First-principles data

Crystal & Case & Functional & Remark & C_Q (e²qQ/h) of ¹¹⁵In [MHz] \\
\hline
am-InGaZnO$_{4}$ & In atom (bonded to 5 O; to 6 O without the defect; 2.20 Å from the defect) at an O vacancy (charge +2; the missing O was bonded to 1 In and 3 Zn; nearest metals Zn at 2.2 Å, In at 2.2 Å, Zn at 2.4 Å, Zn at 2.5 Å and Zn at 3.3 Å) & LAK on r2SCAN geometries & such values missed their lab check, which had only other elements; a learned potential made the glass; the sign means little, as η is near 1 & 144 \\